Simulation summary

crystal & space group & case & theory & mean bond length at the La site for 15-fold coordination [angstrom] \\
\hline
LaYMnRh$_{2}$ & Pmmn & superlattice, 2/2 stacking & r2SCAN & 3.355 \\